| Formula | Space group | Functional | γ (r2SCAN) [mJ/(mol K²)] |
|---|---|---|---|
| TiZnAl2 | P4/mmm | r2SCAN with the coupling to phonons | 3.23 |